At the r²SCAN level, the CuLaS₂ (112̄0) surface (#156) (12.1 Å film) shows a surface formation energy of 0.53 J/m².

At the rev-vdW-DF2 level, the Sn₃ZnMg₄ (110) surface (#123) (9.1 Å film) (remark: doubtful: it includes the strain energy of another functional's geometry) shows a surface formation energy of 0.56 J/m².

According to r²SCAN, the (110) surface of Pt3Sb2 (Ibam) (16.7 Å film) has a surface formation energy of 1.39 J/m².

According to LDA, the (010) surface of GaAl4As2Sb3 (Cm) (4.2 Å film) (remark: doubtful: it includes the strain energy of another functional's geometry) has a surface formation energy of 0.67 J/m².

At the GGA-PBEsol level, the Ni₃CoFe₂ (010) surface (#65) (20.9 Å film) shows a surface formation energy of 2.71 J/m².

According to r²SCAN, the CuMgCa (110) surface (#14) (8.3 Å film) has a surface formation energy of 0.90 J/m².

According to HSE, the CoZr₂Ge (110) surface (#11) (9.0 Å film) (remark: doubtful: it includes the strain energy of another functional's geometry) has a surface formation energy of 2.07 J/m².

According to r²SCAN, the In₃BiSe₆ (010) surface (#11) (6.2 Å film) has a surface formation energy of 0.50 J/m².